Simulation summary

compound  space group  system  theory  result
Pt3Zn  #187  -  DFT-PBEsol  resistivity times mean free path, ρλ (in the basal plane) 5.578 10⁻¹⁶ Ω m²; resistivity times mean free path, ρλ (along c) 10.30 10⁻¹⁶ Ω m²
Y2CuSn  #123  in the unit cell of Y2AgSn  DFT-PBEsol  resistivity times mean free path, ρλ (in the basal plane) 14.38 10⁻¹⁶ Ω m²; resistivity times mean free path, ρλ (along c) 18.47 10⁻¹⁶ Ω m²
MgScZr  I4mm  -  TM  resistivity times mean free path, ρλ (in the basal plane) 18.05 10⁻¹⁶ Ω m²; resistivity times mean free path, ρλ (along c) 29.27 10⁻¹⁶ Ω m²
bcc Ta  -  biaxial ε∥ = -1%, (111) plane  DFT (LDA)  resistivity times mean free path, ρλ (in the basal plane) 4.153 10⁻¹⁶ Ω m²; resistivity times mean free path, ρλ (along c) 4.080 10⁻¹⁶ Ω m²; energy relative to the unstrained cell 2.755 meV/atom; mean in-plane stress, positive in tension -2.925 GPa